DFT results

Crystal; Case; Functional; Remark; Shortest Ta-Mo distance from the solute [Å]; Shortest Ta-Si distance from the solute [Å]; Shortest Ta-Ti distance from the solute [Å]; Shortest Ta-N distance from the solute [Å]; net Bader charge of the Ta solute [e]; Local magnetic moment of the Ta solute from Hirshfeld analysis [μB]
substitutional Ta on Si sites at the MoSi₂(110)/TiN(111) interface (tetragonal MoSi₂, Ti-terminated TiN); ground-state solute site, one solute per 0.71 nm² of interface, lattice-matched at 4:9 surface cells with a 0.1° twist, TiN strained by 0.9% and 0.6%; r2SCAN meta-GGA; an idealized interface, with no sites tried inside the TiN; 2.63; 2.65; 2.81; 3.61; 0.47; 0.00